Computed values

Crystal & Space group & Theory & Result \\
\hline
In1 N3 O9 & No. 9 & r2SCAN & n(In 5s) per atom summed over filled states 0.6; centre of gravity of the occupied In 5s states with respect to the top of the valence band -6.76 eV; n(In 5p) per atom summed over filled states 0.8; centre of gravity of the occupied In 5p states with respect to the top of the valence band -6.77 eV; n(N 2p) per atom summed over filled states 1.8; centre of gravity of the occupied N 2p states with respect to the top of the valence band -7.75 eV \\
Ag8Au2Zn & C2/m & r2SCAN & n(Ag 4d) per atom summed over filled states 9.9; normalized first moment of the occupied Ag 4d projected density of states about E$_{F}$ -4.82 eV; n(Au 5d) per atom summed over filled states 9.8; normalized first moment of the occupied Au 5d projected density of states about E$_{F}$ -4.32 eV; n(Zn 3d) per atom summed over filled states 10; normalized first moment of the occupied Zn 3d projected density of states about E$_{F}$ -7.68 eV \\
La8AuIn2 & C2/m & r2SCAN & n(In 5s) per atom summed over filled states 1.1; normalized first moment of the occupied In 5s projected density of states about E$_{F}$ -5.40 eV; n(In 5p) per atom summed over filled states 2.1; normalized first moment of the occupied In 5p projected density of states about E$_{F}$ -1.44 eV \\
C$_{13}$H$_{19}$NO$_{3}$ & No. 4 & r2SCAN+rVV10 & n(N 2p) per atom summed over filled states 3.4; centre of gravity of the occupied N 2p states with respect to the top of the valence band -3.84 eV \\
GeSi2O6 & C2/c & r2SCAN & n(Ge 4s) per atom summed over filled states 0.5; centre of gravity of the occupied Ge 4s states with respect to the top of the valence band -7.91 eV; n(Ge 4p) per atom summed over filled states 1.0; centre of gravity of the occupied Ge 4p states with respect to the top of the valence band -4.40 eV; n(Si 3p) per atom summed over filled states 0.9; centre of gravity of the occupied Si 3p states with respect to the top of the valence band -4.39 eV \\
K3 La1 Sb2 Te6 & No. 12 & r2SCAN+rVV10 & n(K 3p) per atom summed over filled states 6.0; centre of gravity of the occupied K 3p states with respect to the top of the valence band -13.79 eV; n(La 5d) per atom summed over filled states 1.8; n(La 4f) per atom summed over filled states 0.2; centre of gravity of the occupied La 4f states with respect to the top of the valence band -0.84 eV; n(Sb 5s) per atom summed over filled states 2.0 \\
Bi4 O19 Ru6 & No. 1 & r2SCAN & n(Bi 6s) per atom summed over filled states 1.8; centre of gravity of the occupied Bi 6s states with respect to the top of the valence band -9.74 eV; n(Bi 6p) per atom summed over filled states 1.2; centre of gravity of the occupied Bi 6p states with respect to the top of the valence band -4.68 eV; n(Ru 4d) per atom summed over filled states 5.8; centre of gravity of the occupied Ru 4d states with respect to the top of the valence band -4.16 eV \\
RbAgThS3 & Cmcm & r2SCAN+rVV10 & n(Rb 4p) per atom summed over filled states 6.0; centre of gravity of the occupied Rb 4p states with respect to the top of the valence band -10.05 eV; n(Ag 4d) per atom summed over filled states 9.8; centre of gravity of the occupied Ag 4d states with respect to the top of the valence band -3.36 eV; n(Th 6d) per atom summed over filled states 2.3; n(Th 5f) per atom summed over filled states 0.7 \\